Calculated properties

With scattering in proportion to the density of states in r2SCAN with spin-orbit coupling, we obtain for PdBr2 (space group C2/c) (temperature: 600) a Seebeck coefficient α (no doping, 600 K, 1/τ ∝ DOS) of -515 μV/K.
With scattering in proportion to the density of states in r2SCAN with spin-orbit coupling, we obtain for SrCaSn (space group #62) (temperature: 600) a Seebeck coefficient α (no doping, 600 K, 1/τ ∝ DOS) of -424 μV/K.
With scattering in proportion to the density of states in r2SCAN with spin-orbit coupling, we obtain for Nd3LuN4 (space group P4/mmm) (temperature: 600) a Seebeck coefficient α (no doping, 600 K, 1/τ ∝ DOS) of -119 μV/K.
Calculations on PdO₂ (space group #58) (temperature: 600) with scattering in proportion to the density of states in r2SCAN with spin-orbit coupling yield a Seebeck coefficient α (no doping, 600 K, 1/τ ∝ DOS) of -25 μV/K.